Calculations on the gas-phase reaction Ru(acac)2(CO)2 + C6H5OH → Ru(OC6H5)(acac)(CO)2 + Hacac (second reactant: a molecular model of a phenolic hydroxyl; surface modeled: an oxidised carbon mask, or a resist; Hacac: acetylacetone (enol), acac: acetylacetonate) with ωB97X-D3(BJ) (remark: the new group bends back onto the metal, which a surface may not allow) yield a new Ru–O bond length in the first product of 2.07 angstrom, a MBO of the newly formed Ru–O bond in product 1 of 0.61 and a Ru Hirshfeld charge (first product) of 0.44 e.